Calculations on a thin film exposing the (100) face of Ti2NbC (approximately 10 Å thick, indexed in the ordered unit cell, with Cr on the outermost Ti sites) with DFT-PBEsol yield a net spin moment of 0.2 Bohr magnetons per atom.
Calculations on the (001) face of UMoC2 (Pnma) (11.0-Å-thick slab) with rVV10 yield a calculated energy band gap of 0.0 eV.
Calculations on a neutral O interstitial in PtPbAsO6 (P312) (27-atom cell, from the pure elements) with DFT-PBEsol yield a defect formation energy of 1.5 eV.
Calculations on KZnScCl6 (C2) with DFT-r2SCAN yield a volume per atom of 27 Å^3/atom.
Calculations on the (110) surface of NaPbIrH6 (F-43m) (10.4 Å film) with DFT-HSE06 yield a conduction band minimum below the vacuum level of 2.4 eV.
With DFT-r2SCAN, we obtain for RuCo2Ni2Al5 (Amm2) a density of states N(E) averaged over approximately E_F ± 0.4 eV of 0.347 states/eV per atom, a spin polarization near the Fermi level of 16.70 % and a maximum spin magnetic moment on a single atom of 0.880 μ_B.
Calculations on Hf_Sc⁰ in Sc2HfPt9 (P4/mmm) (24-atom cell, chemical potentials of the pure elements) with DFT-PBEsol yield a defect formation energy of -0.4 eV.
With r2SCAN+D4, we obtain for In3GaAs4 (P3m1) a ΔE_f of -0.4 eV per atom.
Calculations on the (110) face of La2NSeF (C2/m) (11.4-Å-thick slab) with DFT-r2SCAN yield a conduction band minimum below the vacuum level of 2.3 eV.
With r2SCAN+D3(BJ), we obtain for AuZn5 (P2_1/m) a density of states N(E) averaged over approximately E_F ± 0.4 eV of 0.239 states/eV per atom.
With SOGGA, we obtain for the (11-20) face of Zr4CuC2N (R-3m) (8.2-Å-thick slab) (remark: doubtful: it includes the strain energy of another functional's geometry) a surface energy γ of 2.6 J/m^2.
With DFT-r2SCAN, we obtain for Ni4Cu3Al (I4/mmm) an a-axis lattice constant of 3.636 Å, a c of 13.37 Å, a volumetric mass density of 8.498 g/cc, a nearest-neighbor distance averaged over all atoms of 2.468 Å and a minimum interatomic distance of 2.468 Å.
Calculations on Mg substituting for Ti (6-fold site) in Ti3AlC2 (P63/mmc) (1 in 24) with DFT-r2SCAN yield a density of states N(E) averaged over approximately E_F ± 0.4 eV of 0.291 states/eV per atom.
Calculations on the (100) face of K2MnI5 (I4mm) (4.2-Å-thick slab) with vdW-DF yield an IP of 5.6 eV.
Calculations on the (10-11) face of ilmenite-type MgTiO3 (8.3-Å-thick slab) with rigid-ion Morse (force field) yield a surface energy γ of 1.8 J/m^2.
Calculations on Zn6TeS5 (P31m) with DFT (LDA) yield an electron effective mass m* of 0.16 mₑ.
Calculations on a neutral H interstitial in VMo2NbS8 (Cm) (24-atom cell) with r2SCAN+D3(BJ) yield a largest displacement magnitude among host-lattice atoms of 0.042 Å.
With DFT-HSE06, we obtain for the (10-11) face of YCr2O6 (P-31m) (12.7-Å-thick slab) a maximum spin magnetic moment on a single atom of 1.784 μ_B.
With DFT-PBEsol, we obtain for Te_S⁰ (next to 1 Sn and 2 Te) in a sheet of SnTeS4 (supercell of 36 atoms) (remark: doubtful) a conduction band minimum below the vacuum level of 5.2 eV.
Calculations on Vac_Zr⁰ (site 1 of 5) in Hf2Zr5C3N4 (Cm) (42-atom cell, chemical potentials of the pure elements) with optB88-vdW (remark: doubtful: it includes the strain energy of another functional's geometry) yield a defect formation energy of 7.8 eV.
With DFT-r2SCAN, we obtain for the (111) surface of Sc6In2N (Fm-3m) (5.1 Å film) an electron work function of 4.0 eV.
Calculations on Zn substituting for Al in V7Al (R-3m) (1 in 4) with DFT-PBEsol yield a substitution energy E_sub of 0.5 eV.
With PET-OMAD-S (machine-learned potential), we obtain for Pb4GeTe5 (R-3m) a volume per atom of 32 Å^3/atom.
Calculations on Y2Ir4CuP3 (P-4m2) with r2SCAN-L yield a density of states N(E) averaged over approximately E_F ± 0.4 eV of 0.351 states/eV per atom.
With HSE12s, we obtain for F_i⁰ in NiRhF6 (P312) (supercell of 24 atoms) a calculated highest occupied to lowest unoccupied eigenvalue gap of 2.631 eV, a total magnetic moment per cell of 8 μ_B and a maximum spin magnetic moment on a single atom of 1.836 μ_B.
Calculations on Si_Al (site 2 of 4) in InAl4PAs4 (Imm2) (1 out of 20) with DFT-PBEsol yield a calculated largest gap near E_F of 1.117 eV and a calculated highest occupied to lowest unoccupied eigenvalue gap of 0.000 eV.
Calculations on stannite Cu2ZnSiTe4 (I-42m) with DFT-r2SCAN yield an a-axis lattice constant of 5.975 Å and a c of 11.91 Å. Experiment gives it a = 5.98, c = 11.78 Å (tetragonal).
With DFT-r2SCAN, we obtain for P_Se in KBiSeTe (R3m) (1 out of 7) an a-axis lattice constant of 4.394 Å, a c of 24.11 Å, a mean dopant-site bond length (CN = 6) of 3.083 Å and a relative change in volume per atom of -0.527 %.
With DFT-r2SCAN, we obtain for Cs2Sb2Al2O7 (P-3m1) an a-axis lattice constant of 5.725 Å and a c of 8.955 Å.
With DFT-PBEsol, we obtain for the (110) face of La2Rh2Au (Cmmm) (11.4-Å-thick slab) an electron work function of 2.7 eV.
Calculations on a neutral vanadium-on-Hf antisite defect (next to 1 C and 5 N) in Hf3VCN3 (Amm2) (supercell of 32 atoms) with PBEsol+DMFT yield a largest persistent d-electron local moment in the paramagnet of 1.986 μ_B and a maximum short-time (τ = 0) d-shell moment of 2.463 μ_B.
Calculations on Sn_As⁰ in LiSnAs (R-3m) (supercell of 24 atoms) with DFT-r2SCAN yield a mean outward displacement of first-shell atoms from the defect site of 0.086 Å and a largest displacement magnitude among host-lattice atoms of 0.157 Å.